Simulation summary

bare Si(100), with buckled dimers (p(2×2)) versus amorphous Si2N2O with 1.7 NH2, 3.4 OH and 3.4 NH per nm², initial uptake of (tert-butyl)phosphine with no inhibitor, p<sub>precursor</sub> = 10 Pa
functional: transition-state theory on optB88-vdW//r²SCAN+rVV10 (no better than guessing on published processes)
remark: r2SCAN+rVV10 missed its lab check on sticking probabilities; first steps on ideal surfaces, not a film's selectivity; one patch of a glass that a learned potential made; the limits are for a further step that takes 1 s or no time; the slab has a lower form; this approach missed its lab check on selectivity; uptake on bare Si may be too low
lower limit of log₁₀[r<sub>uptake</sub>(bare Si)/r<sub>uptake</sub>(Si<sub>2</sub>N<sub>2</sub>O)] at 400 °C: 13.0
lower limit of log₁₀[r<sub>uptake</sub>(bare Si)/r<sub>uptake</sub>(Si<sub>2</sub>N<sub>2</sub>O)] at 500 °C: 9.8
lower limit of log₁₀[r<sub>uptake</sub>(bare Si)/r<sub>uptake</sub>(Si<sub>2</sub>N<sub>2</sub>O)] at 600 °C: 8.7
upper limit at 400 °C of log10(uptake rate on bare Si / uptake rate on Si<sub>2</sub>N<sub>2</sub>O): 15.2
upper limit at 500 °C of log10(uptake rate on bare Si / uptake rate on Si<sub>2</sub>N<sub>2</sub>O): 15.4
upper limit at 600 °C of log10(uptake rate on bare Si / uptake rate on Si<sub>2</sub>N<sub>2</sub>O): 14.2